First-principles data

When Mn in an interstitial position complexed with substitutional Au in Si (net spin 4 μB at charge 0 and 5 μB at charge -1) is calculated with DFT (r2SCAN) (remark: such energies were too low in their lab check), the vertical transition energy for radiative electron capture, initial charge state 0 is 0.05 eV, the vertical optical ionization energy, electron to the conduction band, initial charge state -1 is 0.18 eV, the vertical transition energy for radiative hole capture, initial charge state -1 is 0.59 eV and the vertical photoionization energy for hole emission from charge state 0 is 0.72 eV.
When an Al-site vacancy complexed with S replacing N in AlN (net spin 3 μB at charge +1 and 2 μB at charge 0) is calculated with DD-r²SCAN (remark: the spin is unsure; such values missed their lab check), the vertical transition energy for radiative electron capture, initial charge state +1 is 3.67 eV, the vertical optical ionization energy, electron to the conduction band, initial charge state 0 is 5.35 eV, the vertical transition energy for radiative hole capture, initial charge state 0 is 1.29 eV and the vertical photoionization energy for hole emission from charge state +1 is 2.98 eV.
When H in an interstitial position complexed with C replacing O in HfZrO4 [Pc, No. 7] (on the O site with 2 Hf + 2 Zr neighbours at a mean 2.19 Å, net spin 1 μB at charge 0 and 0 μB at charge -1, in a metastable form at charge 0) is calculated with DD-r²SCAN (remark: one charge is never the lowest (negative U); such values missed their lab check), the vertical transition energy for radiative electron capture, initial charge state 0 is 2.31 eV and the vertical optical ionization energy, electron to the conduction band, initial charge state -1 is 4.47 eV.
When Nb on Hf's site next to interstitial H in monoclinic HfO2 [P21/c] (net spin 1 μB at charge +1 and 0 μB at charge 0, in a metastable form at charge +1) is calculated with hybrid DFT (HSE06) (remark: a lower electronic state was found; the host also self-traps holes; such energies were too low in their lab check), the vertical transition energy for radiative hole capture, initial charge state 0 is 0.70 eV.